Calculated properties

At the DLPNO-CCSD(T)/CBS//B3LYP-D4 plus ωB97M-V/SMD solvation level, the aqueous reaction HF + Si(OH)3(OSiF(OSi(OH)3)2) → Si(OH)4 + Si(OH)3(OSiF2(OSi(OH)3)) (purely implicit solvation in pure water, undissociated molecules at 1 M) (remark: checked against only a few measurements; the continuum hydrates HF too weakly) shows a Gibbs energy of reaction at 25 °C of -14.7 kJ/mol.
According to r2SCAN, Pt-site Ag at the (111) ISF in Pt in Fm-3m has a Bader charge of Ag (on the site nearest the fault plane) of 0.31 e, a distance from Ag to its nearest atom (on the site nearest the fault plane) of 2.803 Å, a Bader charge of Ag (far from the fault) of 0.32 e, a distance from Ag to its nearest atom (far from the fault) of 2.793 Å and a relaxation volume (far from the fault) of 1.2 Å³.
At the PBEsol + Boltzmann transport with electron-phonon scattering level, L21 Ni2ScAl (remark: the same calculation in r2SCAN missed its lab check) shows a phonon-limited resistivity at 295 K of 12.9 μΩ cm and an electron mean free path at 295 K, as ρλ over the phonon-limited resistivity of 6.87 nm.
According to PBE0-D3(BJ), the gas-phase reaction Ni(OAc)2 → Ni(OAc) + OAc (remark: not checked against measurements; a ground state's spin is unsure) has a bond dissociation enthalpy at 298 K of 398.4 kJ/mol and a reaction entropy at 298 K and 1 bar of 182 J/(mol K).
According to binary-encounter-Bethe (BEB) theory on Hartree-Fock orbitals with an ωB97M-V threshold, gaseous MoO3 (name: molybdenum trioxide) (remark: not checked against measurements; Hartree-Fock's electronic state may differ from DFT's) has a total electron-impact ionization cross section at 100 eV of 7.77 Å², a total electron-impact ionization cross section at 200 eV of 6.79 Å², a total electron-impact ionization cross section at 500 eV of 4.31 Å² and a total electron-impact ionization cross section at 1000 eV of 2.70 Å².
At the CCSD(T)//PBE0-D3(BJ) level, the gas-phase reaction TaBr5 + H2S → TaBr4(SH) + HBr (remark: not checked against measurements) shows a reaction enthalpy at 298 K of 22.0 kJ/mol.
At the r2SCAN + transition-state theory with a kT/h prefactor level, regular Si-O bond near the a-HfO2/a-SiO2 interface (1.3 Å into the amorphous SiO2 from interface 1, total charge 0, reaction: Si-O + H2 → Si-H + H-O) (remark: one path at one site in one model; not checked against measurements) shows a log10 of the zero-point-corrected forward rate per second (at 125 °C) of -38.4 and a log10 of the zero-point-corrected forward rate per second (at 400 °C) of -17.2.
According to ωB97M-V//PBE0-D3(BJ), the gas-phase reaction Sc(nPr)3 → Sc(nPr)2 + nPr (remark: not checked against measurements) has a bond dissociation enthalpy at 298 K of 291.1 kJ/mol, a Gibbs energy of reaction at 298 K and 1 bar of 230 kJ/mol, a Gibbs energy of reaction at 500 K and 1 bar of 188 kJ/mol and a Gibbs energy of reaction at 700 K and 1 bar of 147 kJ/mol.